Simulation summary

According to LDA, Ga substituting for Si in orthorhombic W2Si (space group Fddd) (site fraction 1/12) (remark: doubtful: it includes the strain energy of another functional's geometry) has a substitution energy of 1.35 eV.